First-principles data

- V4AuAlC2 (space group P-6m2): HSE elastic constant C33 343.5 GPa, elastic constant C44 109.8 GPa, Poisson's ratio (Hill average) 0.254, longitudinal speed of sound in a polycrystal 6.796 km/s, transverse speed of sound in a polycrystal 3.904 km/s, elastic Debye temperature 565.3 K
- LaIr2Ga2 (space group I4/mmm): GGA-PBEsol elastic constant C33 195.2 GPa, elastic constant C44 56.86 GPa, Poisson's ratio (Hill average) 0.314, longitudinal speed of sound in a polycrystal 4.197 km/s, transverse speed of sound in a polycrystal 2.186 km/s, elastic Debye temperature 276.1 K